Computed values

At the HSE06-D3(BJ)//r2SCAN+rVV10 level, tricarbonyl(trimethylenemethane)ruthenium adsorbed on a full inhibitor layer of benzoic acid (bound by PhCOOH + OH* → C7H5O2* + H2O; 3.4 per nm²), less one molecule per cell, on a-SiO2 (4.1 OH/nm²) (1.45 nm² of surface per supercell) (remark: not checked against measurements; one patch of a glass that a learned potential made; the slab has a lower form) shows an adsorption energy of the intact molecule, negative when bound of -0.87 eV.
According to rev-vdW-DF2//r2SCAN+rVV10, TaCl5 adsorbed on a full inhibitor layer of butanethiol (bound by BuSH → C4H9S* + ½ H2; 6.1 per nm²) on clean tungsten (110) surface (1.48 nm² of surface per supercell) (remark: not checked against measurements) has an adsorption energy of the intact molecule, negative when bound of -0.60 eV.
At the ωB97M-V//r2SCAN+rVV10 level, HfCl4 adsorbed on a full inhibitor layer of hexafluoroacetylacetone (enol) (bound by Hhfac + OH* → C5HO2F6* + H2O; 2.5 per nm²), less one molecule per cell, on a-HfO2 (6.7 OH/nm²) (1.19 nm² of surface per supercell) (remark: not checked against measurements; includes a rearrangement of the surface; one patch of a glass that a learned potential made; the reference layer relaxed to a lower form) shows an adsorption energy of the intact molecule, negative when bound of -1.80 eV.
According to rev-vdW-DF2//r2SCAN+rVV10, tetrakis(tert-butoxo)hafnium adsorbed on bare TiN(100) surface (1.78 nm² of surface per supercell) (remark: not checked against measurements) has an adsorption energy of the intact molecule, negative when bound of -2.93 eV.
According to optB88-vdW//r2SCAN+rVV10, tetrakis(dimethylamido)hafnium adsorbed on a full inhibitor layer of butyltrihydroxysilane (bound by Si(nBu)(OH)3 → SiC4H11O3* + ½ H2; 5.1 per nm²) on bare Ru(0001) (1.57 nm² cell) (remark: not checked against measurements) has an adsorption energy of the intact molecule, negative when bound of -0.87 eV.
According to optB88-vdW//r2SCAN+rVV10, HfCl4 adsorbed on a full inhibitor layer of imidazole (bound by imidazole → C3H3N2* + ½ H2; 6.1 per nm²), less one molecule per cell, on bare Cu(111) (1.48 nm² cell) (remark: not checked against measurements) has an adsorption energy of the intact molecule, negative when bound of -0.93 eV.